With SevenNet-0 (machine-learned potential), we obtain for GeSi2O6 [C222] (at 3 GPa) a mean atomic volume of 14.5 Å3/atom.
Calculations on MnFeCo [I4mm] (-2% uniaxial strain along [110]) with BLYP (remark: doubtful) yield a mean atomic volume of 11.3 Å3/atom.